Calculated properties

Crystal  Symmetry  Method  Electronic density of states at the Fermi level N(EF) [per eV per atom]
Al₉Ag₄Sr  I4/mcm  r2SCAN  0.40
Zr3Co6Ga2  Im-3m  r2SCAN  0.87
AuNiY₃  C2/m  r2SCAN  0.95
Pt₇ScBa₂As₃  I4̄m2  r2SCAN  0.38